Formula & Space group & System & Method & Remark & Result \\
\hline
α-Al2O3 (0001) (hydroxylated, bridging OH: 15.3 nm⁻²) & - & C atom (bonded to 3 H and C; one of 6 alike) of intact adsorbed Al(iBu)3, adsorbed at a surface density of 0.73 × 10¹⁴ per cm² & r²SCAN on r²SCAN+rVV10 geometries & - & Bader charge of C (ground state) 0.00 e; Bader charge of C (with the core hole, counting its charge) -1.10 e; adsorbate's gain of Bader electrons with the core hole (which overstates the charge transfer) 0.07; range of the initial-state C 1s shifts over the like atoms (highest less lowest) 0.17 eV \\
Ru(0001) slab with H adatoms in threefold fcc sites at full monolayer coverage & - & C atom (in a molecule with no bond to the surface; bonded to H and 2 C; one of 5 alike) of intact adsorbed benzaldehyde, adsorbed at a surface density of 0.99 × 10¹⁴ per cm² & r²SCAN on r²SCAN+rVV10 geometries & - & Bader charge of C (ground state) 0.01 e; range of the initial-state C 1s shifts over the like atoms (highest less lowest) 0.16 eV \\
adsorbate-free Ge(100) with buckled Ge-Ge dimers in a p(2×2) arrangement & - & C atom (bonded to 3 H and N; one of 6 alike) of intact adsorbed SiH(NMe2)3, adsorbed at a surface density of 0.78 × 10¹⁴ per cm² & r²SCAN on r²SCAN+rVV10 geometries & - & Bader charge of C (ground state) 0.51 e; Bader charge of C (with the core hole, counting its charge) -0.73 e; adsorbate's gain of Bader electrons with the core hole (which overstates the charge transfer) 0.20; range of the initial-state C 1s shifts over the like atoms (highest less lowest) 0.28 eV \\
added carbon atom in amorphous Ir45Ta55 & - & in one cell, at the highest saddle of the easiest endless path, with nearby atoms Ta 2.05, Ir 2.06, Ta 2.08, Ta 2.16 Å away & DFT-r2SCAN & a learned potential made the glass & Bader charge of C -1.32 e; rough partial volume of C 6.9 Å³; largest displacement of a host atom (one of Ta) 0.33 Å \\
niobium nitride (NbN) & P-6m2 & carbon interstitial (C(i)), ground-state configuration, C kicks out N and occupies its site, 1 N neighbours, host N off lattice sites & DFT-r2SCAN & - & Bader charge of C -0.24 e; Bader volume of C 7.4 Å³ \\
amorphous SiO2 between Mo(110) electrodes with 1.8 more O per nm² & - & added C atom (bonded to 5 Mo at 1.96 to 2.50 Å; 0.3 Å outside the electrode's outer plane) at interstitial C (0.3 Å outside the electrode's outer plane) in a stack & DFT-r2SCAN & one small model of the interface; the stack has a lower, rebuilt form & Bader charge of C (ground state) -1.43 e \\
clean (111) surface of Cu2O & - & C atom (in C2H5Zn; bonded to 3 H and C, and to Cu of the surface) of reacted ZnEt2 (split into C2H5Zn (on Cu and O) and C2H5O (with O from the slab, with no bond to the surface)), adsorbed at a surface density of 0.81 × 10¹⁴ per cm² & r²SCAN on r²SCAN+rVV10 geometries & another termination may be more stable; the surface is metastable, as it has a lower form; includes a rearrangement of the slab; other products may be lower & Bader charge of C (ground state) -0.09 e; Bader charge of C (with the core hole, counting its charge) -1.09 e; adsorbate's gain of Bader electrons with the core hole (which overstates the charge transfer) 0.27 \\
amorphous HfO2 surface at a coverage of 6.7 OH per nm² & - & C atom (bonded to 2 H, and to O and 2 Hf of the surface) of intact adsorbed CH2, adsorbed at a surface density of 0.84 × 10¹⁴ per cm² & r²SCAN on r²SCAN+rVV10 geometries & one small patch, and a learned potential made the glass; at best metastable, as a reacted form is lower; a bond of the surface opens & Bader charge of C (ground state) -0.05 e; Bader charge of C (with the core hole, counting its charge) -0.73 e; adsorbate's gain of Bader electrons with the core hole (which overstates the charge transfer) 0.81 \\
α-cristobalite SiO2(101) with 4.9 Q³ silanols/nm² & - & C atom (in C3H9O4Si; bonded to 3 H and Si) of the adsorbed product of the step O-SiHMe(OEt)* + O3 → O-SiMe(OEt)(OOOH)* (earlier: SiHMe(OEt)2 binds at O-H and loses OEt as EtOH), adsorbed at a surface density of 0.61 × 10¹⁴ per cm² & r²SCAN on r²SCAN+rVV10 geometries & the product may have lower forms & Bader charge of C (ground state) -0.78 e; Bader charge of C (with the core hole, counting its charge) -1.41 e; adsorbate's gain of Bader electrons with the core hole (which overstates the charge transfer) 0.09 \\
TiN(111) slab capped by a complete layer of NH in place of the next N plane & - & C atom (in C9H21O3Ti; bonded to 3 H and C; one of 6 alike) of the adsorbed product of the step N-H* + Ti(OiPr)4 → N-Ti(OiPr)3* + iPrOH, adsorbed at a surface density of 1.08 × 10¹⁴ per cm² & r²SCAN on r²SCAN+rVV10 geometries & an idealized termination; the product may have lower forms & Bader charge of C (ground state) -0.04 e; range of the initial-state C 1s shifts over the like atoms (highest less lowest) 0.13 eV \\
bare (010) surface of NiSi (space group Pnma, b < a and b < c) & - & C atom (bonded to 3 H and C; one of 2 alike) of intact adsorbed AlMe2(OiPr), adsorbed at a surface density of 0.44 × 10¹⁴ per cm² & r²SCAN on r²SCAN+rVV10 geometries & the thin slab distorts; the surface is metastable, as it has a lower form; at best metastable, as a reacted form is lower & Bader charge of C (ground state) -0.01 e; Bader charge of C (with the core hole, counting its charge) -1.11 e; adsorbate's gain of Bader electrons with the core hole (which overstates the charge transfer) 0.28; range of the initial-state C 1s shifts over the like atoms (highest less lowest) 0.13 eV \\
bare cubic TaN(100), distorted & - & C atom (bonded to 3 H and C; one of 4 alike) of intact adsorbed Si(OEt)4, coverage 0.65 per nm² & r²SCAN on r²SCAN+rVV10 geometries & the thin slab distorts; the surface is metastable, as it has a lower form; the hole is probably overscreened in this small cell & Bader charge of C (with the core hole, counting its charge) -1.12 e; adsorbate's gain of Bader electrons with the core hole (which overstates the charge transfer) 0.47 \\
OH-terminated anatase TiO2(001) (4.7 terminal OH nm⁻²) & - & C atom (in C4H13N2OTi; bonded to 3 H and N; one of 4 alike) of the adsorbed product of the step O-Ti(NMe2)3* + OH → O-Ti(NMe2)2(OH)* + NMe2 (earlier: Ti(NMe2)4 binds at O-H and loses NMe2 as HNMe2), adsorbed at a surface density of 0.78 × 10¹⁴ per cm² & r²SCAN on r²SCAN+rVV10 geometries & the real surface's full reconstruction is left out; the product may have lower forms & Bader charge of C (ground state) 0.34 e; Bader charge of C (with the core hole, counting its charge) -0.74 e; adsorbate's gain of Bader electrons with the core hole (which overstates the charge transfer) 0.10; range of the initial-state C 1s shifts over the like atoms (highest less lowest) 0.08 eV \\
adsorbate-free Pt(111) & - & C atom (in C2H5Al; bonded to 3 H and C) of reacted AlEt3 (split into C2H5Al (on Pt) and 2 × C2H5 (on Pt)), adsorbed at a surface density of 0.94 × 10¹⁴ per cm² & r²SCAN on r²SCAN+rVV10 geometries & other products may be lower & Bader charge of C (ground state) 0.01 e \\
clean (10-10) surface of AlN & - & C atom (in C4F3; bonded to 2 C, and to N of the surface) of reacted hexafluorobutadiene (split into 3 × F (on Al) and C4F3 (on Al and N)), adsorbed at a surface density of 1.08 × 10¹⁴ per cm² & r²SCAN on r²SCAN+rVV10 geometries & other products may be lower & Bader charge of C (ground state) 0.74 e \\
adsorbate-free Mo(110) & - & C atom (in C4H12N2Ti; bonded to 3 H and N; C-N 1.46 Å; one of 3 alike) of the adsorbed product of the step Ti(NMe2)3* → Ti(NMe2)2* + NMe2* (earlier: Ti(NMe2)4 dissociates at its bond to NMe2), adsorbed at a surface density of 0.89 × 10¹⁴ per cm² & r²SCAN on r²SCAN+rVV10 geometries & the product may have lower forms & Bader charge of C (ground state) 0.28 e; Bader charge of C (with the core hole, counting its charge) -0.80 e; adsorbate's gain of Bader electrons with the core hole (which overstates the charge transfer) 0.62 \\